Simulation summary

Crystal; Symmetry; System; Functional; Remark; Result; experimental value
AgBa2LiP2; C2/m; -; TASK; -; harmonic mean of the directional hole effective masses 0.280 m₀; -
BeCd2Te4Zn; R3m; +3% (0001) biaxial strain; PBE0+SOC; -; lowest q = 0 optical phonon frequency ν_opt (minus sign if imaginary) 28.56 cm^-1; -
S7SeZn8; P3m1; -; HSE06; -; theoretical minimum direct energy gap 2.797 eV; -
carbon dioxide (CO2); P42/mnm; at 2 GPa; rVV10; -; theoretical band gap 6.29 eV; -
CrMoNi8; P4/m; -; optB88-vdW; -; "average DOS within approximately ±0.4 eV of the Fermi level 1.274 states/eV per atom; mixing enthalpy with respect to I4/m CrNi4 and I4/m MoNi4 4.801 meV atom⁻¹"; -
CuIrLa; Imma; -; LDA; -; average DOS within approximately ±0.2 eV of the Fermi level 0.476 states/eV per atom; -
AlMnRh2; P4/mmm; -; MACE-MPA-0 (machine-learned potential); -; ΔEf -0.70 eV/atom; -
GeHfLiRh; F-43m; -; HSE06; -; volume per atom 14.7 A^3/atom; -
Ga2Mg3O6; R3m; -2.4% (0001) biaxial strain; HSE06; -; theoretical minimum direct energy gap 4.713 eV; -
Al2GaP3; Imm2; under uniaxial strain of -2% in the [100] direction; PBEsol; -; static dielectric constant κ 11.2; -
Ti2Pd2Cu2InAl; P-4m2; -; PET-OMat-S (machine-learned potential); without LO-TO splitting; maximum zone-center phonon frequency (no LO-TO splitting) 286 cm^-1; -
As2CdMgP2Sr4; Pm; -; HSE06; -; lowest q = 0 optical phonon frequency ν_opt (minus sign if imaginary) 51.38 cm^-1; -
NaIn2SbTe2; I-4m2; -; rev-vdW-DF2; -; ΔEf -0.41 eV/atom; -
CHf2N3Nb2; P-3m1; -; PBEsol; -; "lowest q = 0 optical phonon frequency ν_opt (minus sign if imaginary) 98.08 cm^-1; phonon contribution to the basal-plane electrical resistivity at room temperature 61.44 uOhm cm; ρph(300 K) along c 25.75 uOhm cm; electron-phonon coupling parameter 0.445; electronic mean free path at room temperature 4.296 nm"; -
stannous oxide (SnO); Pca21; at 2 GPa; TPSS; -; theoretical minimum direct energy gap 2.129 eV; SnO (P4/nmm) at ambient pressure: smallest direct gap = 2.27 eV
FGeNSnSr6; F-43m; -; r²SCAN; without LO-TO splitting; maximum zone-center phonon frequency (no LO-TO splitting) 396 cm^-1; -